| compound | system | functional | remark | ²⁹Si isotropic hyperfine coupling constant [MHz] | anisotropic HF interaction constant b for ²⁹Si (defined by A∥ = a + 2b) [MHz] |
|---|---|---|---|---|---|
| 4H-SiC | carbon antisite on the silicon site neighboring phosphorus substituting for silicon (C$_{Si}$–P$_{Si}$), 4H polytype, charge 0, spin 1/2, on the quasi-cubic site of Si and the quasi-cubic site of Si, about C1 symmetry, nucleus: Si with 4 C at 1.88 to 1.93 Å, 3.03 Å from the atom with the most spin | HSE | this charge is never the stable one; the isotropic part lacks core polarization | -22.6 | -1.65 |